{"formula": "TaSn2(11-20) slab", "sg": "P6222, no. 180", "case": "3.6 Å thin film", "xc": "GGA-PBEsol", "WF [eV]": 4.23}
{"formula": "Ni2AgSi", "case": "(110) slab, around 8 Å in thickness, indices relative to the ordered structure's axes, outermost Ag exchanged for Au", "xc": "HSE", "WF [eV]": 4.77}
{"formula": "V5Cr4Ni(110) slab", "sg": "P4/mmm, no. 123", "case": "8.2 Å thin film", "xc": "HSE", "WF [eV]": 4.88}
{"formula": "Li4BaBi2(10-10) slab", "sg": "R-3m, no. 166", "case": "4.2 Å thin film", "xc": "DFT-LDA", "remark": "doubtful: the cells may differ in a second way, such as a distortion that only some of them made, so their differences needn't come from the stated change", "WF [eV]": 2.71}
{"formula": "Nb2Mo3", "sg": "R-3m", "case": "(0001) surface, 9.2 Å film", "xc": "r²SCAN", "WF [eV]": 3.87}
{"formula": "YMn2Si2(100) slab", "sg": "I4/mmm, no. 139", "case": "5.8 Å thin film", "xc": "HSE12", "remark": "doubtful", "WF [eV]": 4.00}
{"formula": "Ca3Pd2Au", "sg": "P4/mmm", "case": "(110) surface, 7.4 Å film", "xc": "HSE", "WF [eV]": 3.13}
{"formula": "ZrMoGe(010) slab", "sg": "Pnma, no. 62", "case": "7.1 Å thin film", "xc": "WC", "WF [eV]": 3.92}
{"formula": "Mg3La2Co2", "sg": "C2/m", "case": "(100) surface, 5.0 Å film", "xc": "BEEF-vdW", "WF [eV]": 2.95}
{"formula": "Ta3W2Mo(110) slab", "sg": "P4/mmm, no. 123", "case": "6.8 Å thin film", "xc": "GGA-PBEsol", "WF [eV]": 4.82}
{"formula": "TaSi2C3(010) slab", "sg": "Cmc21, no. 36", "case": "8.5 Å thin film", "xc": "r²SCAN+rVV10", "WF [eV]": 4.41}
{"formula": "WPt5(10-10) slab", "sg": "R32, no. 155", "case": "4.2 Å thin film", "xc": "GGA-PBEsol", "WF [eV]": 5.22}
{"formula": "Sc3Au2Cu(110) slab", "sg": "P4/mmm, no. 123", "case": "11.7 Å thin film", "xc": "rev-vdW-DF2", "WF [eV]": 3.89}
{"formula": "Rh2ZnGe(110) slab", "sg": "Fm-3m, no. 225", "case": "8.4 Å thin film", "xc": "r²SCAN", "WF [eV]": 4.89}
{"formula": "CaIrP", "case": "(100) slab, around 8 Å in thickness, indices relative to the ordered structure's axes, outermost Ca exchanged for Ba", "xc": "GGA-PBEsol", "remark": "doubtful", "WF [eV]": 2.79}
{"formula": "Mg3ZrCu4(10-10) slab", "sg": "R-3m, no. 166", "case": "5.1 Å thin film", "xc": "GGA-PBEsol", "remark": "doubtful: the cells may differ in a second way, such as a distortion that only some of them made, so their differences needn't come from the stated change", "WF [eV]": 3.54}
{"formula": "Pb5CdS6(010) slab", "sg": "C2/m, no. 12", "case": "6.2 Å thin film", "xc": "GGA-PBEsol", "remark": "doubtful", "WF [eV]": 4.33}
{"formula": "MoRu2Ni", "case": "(100) slab, t_film ≈ 8 Å, surface ∥ parent {11-20}_hex, Cu replacing the outermost Ni", "xc": "HSEsol", "WF [eV]": 4.42}
{"formula": "FeIrB", "sg": "Fdd2", "case": "(010) surface, 9.7 Å film", "xc": "HSE", "WF [eV]": 5.22}
{"formula": "LuNiAl2(001) slab", "sg": "Cmcm, no. 63", "case": "6.8 Å thin film", "xc": "HSE", "WF [eV]": 3.97}
{"formula": "YTi2Co3(110) slab", "sg": "P4/mmm, no. 123", "case": "6.3 Å thin film", "xc": "r²SCAN", "WF [eV]": 3.75}
{"formula": "ScHf5C6", "sg": "C2/m", "case": "(010) surface, 9.8 Å film", "xc": "r²SCAN", "WF [eV]": 3.71}
{"formula": "NbPd(100) slab", "sg": "C2/m, no. 12", "case": "9.1 Å thin film", "xc": "MS1", "WF [eV]": 4.31}
{"formula": "CrFe3Ir4(100) slab", "sg": "I4/mmm, no. 139", "case": "9.3 Å thin film", "xc": "GGA-PBEsol", "remark": "doubtful", "WF [eV]": 5.10}
{"formula": "AuCoO2(11-20) slab", "sg": "R-3m, no. 166", "case": "7.2 Å thin film", "xc": "GGA-PBEsol", "remark": "doubtful", "WF [eV]": 4.83}
{"formula": "Ca3Hf2TaN6", "sg": "C2/m", "case": "(100) surface, 6.9 Å film", "xc": "GGA-PBEsol", "WF [eV]": 1.98}
{"formula": "Pt3Pd7(100) slab", "sg": "C2/m, no. 12", "case": "6.9 Å thin film", "xc": "GGA-PBEsol", "WF [eV]": 4.95}
{"formula": "SrNi2In2", "case": "(001) slab, approximately 10 Å thick, indexed in the unit cell of the ordered structure", "xc": "mBEEF", "WF [eV]": 4.13}
{"formula": "TiVSn(001) slab", "sg": "I4/mmm, no. 139", "case": "21.4 Å thin film", "xc": "HSE12s", "WF [eV]": 4.24}
{"formula": "HfTaGaC(10-10) slab", "sg": "P-3m1, no. 164", "case": "13.7 Å thin film", "xc": "GGA-PBEsol", "WF [eV]": 4.05}
{"formula": "Sr3Cu2Sn4", "sg": "C2/m", "case": "(001) surface, 9.1 Å film", "xc": "BEEF-vdW", "WF [eV]": 3.06}
{"formula": "NiCuSb2(11-20) slab", "sg": "P-3m1, no. 164", "case": "14.2 Å thin film", "xc": "GGA-PBEsol", "WF [eV]": 4.62}